Calculated properties

ordered In₀.₈₇₅Al₀.₁₂₅P (F4̄3m, #216), point defect Pᵢ | HSE | (2+/3+) CTL above the VBM: 0.19 eV | (2+/3+) CTL below the CBM: 1.50 eV | (+/2+) CTL above the VBM: 0.26 eV | (+/2+) CTL below the CBM: 1.44 eV | (0/+) CTL above the VBM: 0.36 eV | (0/+) CTL below the CBM: 1.33 eV
Ba(OH)Br (Pnma, #62), (100) facet, terminated by H over Ba, from the bulk band edges | HSE | ionization energy: 5.92 eV
LaTi0.25Rh0.75O3 (Pnma), random alloy | HSE | calculated band gap Eg: 1.12 eV
Zn₂FeAl₃O₈ (R3̄m, #166), (011̄5) facet, terminated by a half-occupied layer of Al over 2 O | r2SCAN+U | filled surface-state level above Ev: 1.10 eV | surface LUMO depth below the bulk conduction band minimum: 0.86 eV | half the trace of the surface stress tensor (tensile positive): 0.5 N/m